Calculated properties

[MS-B86bl] TaPtSe₄ (C2/c, monoclinic) (remark: doubtful: it includes the strain energy of another functional's geometry): E_rel (reference: P3̄m1 ordering, 0% unlike pairs) = 94.03 meV per atom
[PBEsol] ZrTaGaC (P6₃mc, hexagonal) (remark: doubtful): E_rel (reference: P3̄m1 ordering, 0% unlike pairs) = -36.55 meV per atom
[B3PW91] Ga₂TeS (P3̄m1, trigonal), P3̄m1 ordered phase, 17% dissimilar pairs (remark: doubtful: it includes the strain energy of another functional's geometry): E_rel (reference: P3̄m1 ordering, 0% unlike pairs) = 0.202 meV per atom